DFT results

1. Sr9Ge5 (#176): r2SCAN crystallographic density Dx 4.12 g cm⁻³, energy above the lowest-energy combination of other phases 56 meV/atom, E_coh 3.14 eV atom⁻¹
2. Ag8OsB8C31N32 (#1): r2SCAN magnetic moment 0.0 μ_B/atom
3. GdNa3I2Br4 (#5): r2SCAN rigidity modulus 7 GPa, modulus of elasticity 17 GPa
4. SrZn2As2 (Pnma): r2SCAN+rVV10 cell volume per atom 22 A^3/atom
5. Sc5AsTe5 (#12): r2SCAN+rVV10 crystallographic density Dx 5.42 g cm⁻³, energy above the lowest-energy combination of other phases 45 meV/atom, E_coh 4.76 eV atom⁻¹, total density of states (TDOS) at EF 0.44 per eV per atom
6. Nb4BaO6 (#123): r2SCAN heat of formation -2.7 eV atom⁻¹
7. ZnGeAsP (#24): G0W0 with spin-orbit coupling calculated band gap 1.6 eV
8. Rh17CrV36C18 (#187): PBEsol crystallographic density Dx 7.98 g cm⁻³, energy above the lowest-energy combination of other phases 12 meV/atom, total density of states (TDOS) at EF 0.83 per eV per atom
9. Al2Co (#227): r2SCAN √⟨v_F²⟩ 3.58 10⁵ m/s
10. La2ZnO4 (Cmce), ion: O, by: vacancy, directions: 3: r2SCAN (on a learned potential's structures, which DFT didn't relax again where its forces were small, with any size correction from that potential's own relaxations) 3D O vacancy migration barrier 1.24 eV
11. TiAgLiF6 (#163): DD-r2SCANH with spin-orbit coupling offset of the lowest direct gap above the band gap computed with DD-r²SCANH 0.02 eV
12. Nb3B2 (#127), N in an interstitial position: r2SCAN partial atomic volume of a single added N atom 7.1 Å³, difference in total cell magnetic moment (with minus without one interstitial N atom) 0.00 μ_B
13. HgRb2F4 (#139): r2SCAN, harmonic min. optical phonon freq. at Γ (DFT-r2SCAN, neg. if imag.) -15 cm⁻¹, ω_max(Γ) (r2SCAN, no LO-TO splitting) 379 cm⁻¹, lowest cell-doubling phonon frequency (r2SCAN, negative if imaginary) -60 cm⁻¹, largest imaginary phonon frequency (r2SCAN, given as negative, 0 if none) -60 cm⁻¹, maximum phonon frequency (r2SCAN) 453 cm⁻¹
14. Co5HfSc4 (#123): r2SCAN magnetic moment 0.2 μ_B/atom
15. Al53InN54 (#146): HSE06 calculated band gap 5.4 eV
16. Cd5Se4S (I-4): r2SCAN incompressibility 53 GPa
17. aluminium titanate(110) surface (#36), on: anion: r2SCAN+U H adsorption energy at an anion site -0.12 eV
18. Bi8Se9 (R-3m): r2SCAN+D4 crystallographic density Dx 7.75 g cm⁻³, energy above the lowest-energy combination of other phases 4 meV/atom, total density of states (TDOS) at EF 0.04 per eV per atom
19. full-Heusler VMn2Si: r2SCAN incompressibility 255 GPa
20. Zr5NiSn3 (P63/mcm), (21-30) surface, no spin: r2SCAN WF 4.2 eV
21. Hf4PrN6 (#63): r2SCAN crystallographic density Dx 11.06 g cm⁻³, energy above the lowest-energy combination of other phases -74 meV/atom, total density of states (TDOS) at EF 0.09 per eV per atom
22. ZnKSb (#194): r2SCAN rigidity modulus 21 GPa, modulus of elasticity 50 GPa
23. Ni3BaAs2(001) surface (#12), ISPIN = 1: r2SCAN WF 1.6 eV
24. Lu8Bi7SiO32 (C2): r2SCANh (remark: the magnetic order is undecided) magnetic moment 0.0 μ_B/atom
25. Zr2AlN (P63/mmc), (10-10) surface: r2SCAN ΔE_F* (r2SCAN) -2.589 eV
26. triclinic CuWO4 (P-1), (001) surface: r2SCAN+U+rVV10 E_surf 0.7 J/m2
27. Rh3Sm(221) surface (#221): r2SCAN H2O adsorption energy (r2SCAN) -1.07 eV, NH3 adsorption energy (r2SCAN) -0.91 eV, adsorption energy of H2O relative to that of NH3 at the r²SCAN level -0.167 eV
28. Lu2Co3Al (R-3m), (01-12) surface: r2SCAN E_surf 1.8 J/m2
29. MgHg3S4 (I-42m), (001) surface: r2SCAN E_surf 0.2 J/m2
30. Rh2MnTe4 (#12): r2SCAN+rVV10 magnetic moment 0.0 μ_B/atom
31. beta-tellurium(VI) oxide: r2SCAN+rVV10 heat of formation -1.0 eV atom⁻¹; vs experiment: formation enthalpy -348 kJ/mol, or -0.902 eV/atom (298 K)
32. MoSi (P4/nmm), dilute Fe solute: PBEsol enthalpy of dissolution per Fe atom 0.46 eV, E_sol(Fe) at the solubility limit 0.94 eV, change in crystal volume on incorporating a single iron impurity -4.9 Å³